DFT results

DFT-PBEsol gives a neutral vacancy on the Zn sublattice (VZn) (site 3 of 3) in Sr4AuZn3 (Pmm2, No. 25) (32-atom cell, from the pure elements) an E_form of 0.6 eV. DFT (r2SCAN) gives a neutral vacancy on the O sublattice (VO) (next to 2 Mn and 2 Ni) in inverse spinel nickel manganite (Imma, No. 74) (28-atom cell, from the pure elements) an E_form of 3.8 eV.